P-6m2 NbN(10-12) on I4/mmm Ba3In2O6(001), fit 2 | r2SCAN+rVV10 (remark: this method failed a lab check: work of separation) | work of separation per unit area: 2.02 J/m²
Pnma YScO3(001) on Cc Cu2GeSe3(010), fit 2 | r2SCAN+rVV10 | work of separation per unit area: 1.26 J/m² | d_min (film–substrate): 1.83 Å | potential step due to the interface dipole: -0.970 eV
LiGa(110) [Fd-3m] on a CdSe(110) [F-43m] substrate | r2SCAN+rVV10 (remark: this method failed a lab check: work of separation) | work of separation per unit area: 1.28 J/m²
MgF2(101) [P42/mnm] on an InPS4(100) [I-4] substrate | r2SCAN+rVV10 | work of separation per unit area: 0.183 J/m² | d_min (film–substrate): 2.74 Å | potential step due to the interface dipole: 0.322 eV
MoC(11-20) [P-6m2] on a MoO2(100) [P42/mnm] substrate, lattice match 3 | r2SCAN+rVV10 | work of separation per unit area: 4.62 J/m² | d_min (film–substrate): 2.06 Å | work function difference (MoC minus MoO2): -2.04 eV
RbAgO(100) [I4/mmm] on a WSe2(0001) [P63/mmc] substrate | r2SCAN+rVV10 | work of separation per unit area: 0.160 J/m² | d_min (film–substrate): 3.34 Å | potential step due to the interface dipole: -0.812 eV
MnPt(101) [P4/mmm] on a BaSiO3(001) [P212121] substrate | r2SCAN+rVV10 (remark: this method failed a lab check: work of separation) | work of separation per unit area: 1.06 J/m²
Li(110) [Im-3m] on a NiMnSb(110) [F-43m] substrate | r2SCAN+rVV10 | work of separation per unit area: 1.86 J/m² | d_min (film–substrate): 2.48 Å | work function difference (Li minus NiMnSb): -1.14 eV
PtCoO2(0001) [R-3m] on a Hf3Al3C5(0001) [P63/mmc] substrate | r2SCAN+rVV10 | work of separation per unit area: 5.24 J/m² | d_min (film–substrate): 2.31 Å | work function difference (PtCoO2 minus Hf3Al3C5): 1.82 eV
SnO2(110) [P42/mnm] on a Si(111) [Fd-3m] substrate, lattice match 4 | r2SCAN+rVV10 | work of separation per unit area: 3.01 J/m² | d_min (film–substrate): 1.69 Å | potential step due to the interface dipole: 0.931 eV
Ag(001)/LaInO3(100) | r2SCAN+rVV10 (remark: this method failed a lab check: a work of adhesion's change between two substrates) | interface separation energy: 1.09 J/m² | effective work of adhesion min(W_sep, 2γ_metal): 1.09 J/m² | Young's contact angle: 99.1 deg
Bi4Si3O12(100) [I-43d] on a BiVO4(010) [C2/c] substrate | r2SCAN+rVV10 | work of separation per unit area: 0.697 J/m² | d_min (film–substrate): 1.93 Å | potential step due to the interface dipole: -0.616 eV
K2Te(111) [Fm-3m] on a ZrS2(0001) [P-3m1] substrate | r2SCAN+rVV10 | work of separation per unit area: 0.298 J/m² | d_min (film–substrate): 3.09 Å | potential step due to the interface dipole: -1.99 eV
VN(100) [Fm-3m] on a PaIr3(100) [Pm-3m] substrate | r2SCAN+rVV10 | work of separation per unit area: 3.51 J/m² | d_min (film–substrate): 2.07 Å | work function difference (VN minus PaIr3): -1.29 eV
Ag(100) [Fm-3m] on a SrZn2As2(10-11) [P-3m1] substrate | r2SCAN+rVV10 (remark: this method failed a lab check: work of separation) | work of separation per unit area: 0.997 J/m²
I-42d ZnGeAs2(110) on Fd-3m Ge(110) | r2SCAN+rVV10 | work of separation per unit area: 2.08 J/m² | d_min (film–substrate): 2.39 Å | potential step due to the interface dipole: -0.0411 eV
InGaAs2(100) [P-4m2] [zincblende (110)] on an InP(110) [F-43m] substrate | r2SCAN+rVV10 | work of separation per unit area: 1.64 J/m² | d_min (film–substrate): 2.37 Å | potential step due to the interface dipole: 0.0937 eV
C2/m HgCdO2(100) on P4/ncc Sr3SiO5(101) | r2SCAN+rVV10 | work of separation per unit area: 1.25 J/m² | d_min (film–substrate): 2.21 Å | potential step due to the interface dipole: 0.762 eV
Na(110) [Im-3m] on a Nb5Si3(110) [I4/mcm] substrate, lattice match 2 | r2SCAN+rVV10 | work of separation per unit area: 1.41 J/m² | d_min (film–substrate): 2.80 Å | work function difference (Na minus Nb5Si3): -1.90 eV
Fm-3m Cu(111) on P-3m1 TiTe2(0001) | r2SCAN+rVV10 | work of separation per unit area: 1.23 J/m² | d_min (film–substrate): 2.52 Å | work function difference (Cu minus TiTe2): -0.113 eV
As2Se3(010) [P21/c] on an InP(110) [F-43m] substrate | r2SCAN+rVV10 | work of separation per unit area: 0.427 J/m² | d_min (film–substrate): 2.93 Å | potential step due to the interface dipole: -0.336 eV
Im-3m Mo(110) on Pnma Sb2S3(100), fit 2 | r2SCAN+rVV10 (remark: this method failed a lab check: work of separation) | work of separation per unit area: 2.53 J/m²
LiCl(100) [Fm-3m] on a BN(100) [F-43m] substrate | r2SCAN+rVV10 | work of separation per unit area: 1.16 J/m² | d_min (film–substrate): 1.96 Å | potential step due to the interface dipole: -0.714 eV
P-3m1 TiSe2(0001) on Fm-3m AgCl(110), fit 2 | r2SCAN+rVV10 (remark: this method failed a lab check: work of separation) | work of separation per unit area: 0.426 J/m²
BaPd(010) [Cmcm] on a K2S(111) [Fm-3m] substrate | r2SCAN+rVV10 (remark: this method failed a lab check: work of separation) | work of separation per unit area: 0.384 J/m²
InS(010) [Pnnm] on a TiO2(100) [P42/mnm] substrate | r2SCAN+rVV10 | work of separation per unit area: 0.906 J/m² | d_min (film–substrate): 2.18 Å | potential step due to the interface dipole: 0.581 eV
Sn(100) [I41/amd] on a Ta2O5(100) [C2/c] substrate | r2SCAN+rVV10 (remark: this method failed a lab check: work of separation) | work of separation per unit area: 0.461 J/m²
Si3Ge(110) [P-4m2] [diamond structure (100)] on a WSe2(0001) [P63/mmc] substrate, lattice match 2 | r2SCAN+rVV10 | work of separation per unit area: 0.336 J/m² | d_min (film–substrate): 2.65 Å | potential step due to the interface dipole: 0.614 eV
Ni3Si(110) [Pm-3m] on a MgNb2O6(010) [Pbcn] substrate | r2SCAN+rVV10 (remark: this method failed a lab check: work of separation) | work of separation per unit area: 1.79 J/m²
SrNb2O6(010) [P21/c] on a Cu2SiSe3(010) [Cc] substrate | r2SCAN+rVV10 | work of separation per unit area: 0.688 J/m² | d_min (film–substrate): 1.67 Å | potential step due to the interface dipole: -0.973 eV
I-4 ZnGa2Se4(100) on Ia-3 La2O3(110) | r2SCAN+rVV10 | work of separation per unit area: 0.261 J/m² | d_min (film–substrate): 1.84 Å | potential step due to the interface dipole: 1.30 eV
Pm-3m CoGa(110) on Im-3m V(110) | r2SCAN+rVV10 | work of separation per unit area: 4.64 J/m² | d_min (film–substrate): 2.25 Å | work function difference (CoGa minus V): 0.0498 eV